cubic Ir3 Sn7 (Im-3m), r2SCAN lattice parameters and atomic positions; r²SCAN; ⟨vF⟩ 3.80 ×10⁵ m/s
hexagonal Cd3 Sc1 (P63/mmc), r2SCAN lattice parameters and atomic positions; r2SCAN + SOC; ⟨vF⟩ 5.80 ×10⁵ m/s
V3GeC (Cmcm), r2SCAN structure, axes a < c < b; r²SCAN; ⟨vF⟩ 2.96 ×10⁵ m/s
TaCr2 (P63/mmc), r2SCAN structure; LAK; ⟨vF⟩ 3.04 ×10⁵ m/s